DFT results

α-cristobalite SiO2(101) surface with 4.9 single silanol groups per nm², surface O atom (bonded to H and Si, and to Hf of the adsorbate; 0.2 Å below the adsorbate-free surface's top heavy atom) beside the adsorbed product of the step O-Hf(MeCp)2(OMe)* + O3 → O-Hf(MeCp)(OMe)(MeCpO3)* (earlier: Hf(MeCp)2Me(OMe) binds at O-H and loses Me as CH4), adsorbed at an areal density of 0.61/nm² by r2SCAN on r2SCAN+rVV10 geometries (remark: the product may have lower forms) => O Bader charge (ground state) -1.45 e, net Bader charge of the core-ionized oxygen atom, core-hole charge included -0.89 e
monoclinic HfO2, vacancy–La complex (V_{O}–La_{Hf}), O site (3 × Hf, 2.04–2.14 Å), q = +1 by r2SCAN meta-GGA => Bader atomic charge at a single O site (distance to defect centre: 2.3 Å) -1.29 e, average Bader charge of 2 O atoms 2.5 Å from the defect center -1.31 e, average Bader charge of 2 O atoms 2.6 Å from the defect center -1.33 e, Bader atomic charge at a single Hf site (distance to defect centre: 2.8 Å) 2.58 e, Bader charge of one O atom 3.0 Å from the defect center (lower value of the 2 types at that distance) -1.38 e, O Bader charge averaged over 2 atoms of the type with the higher signed value among 2 types 3.0 Å from the defect center -1.32 e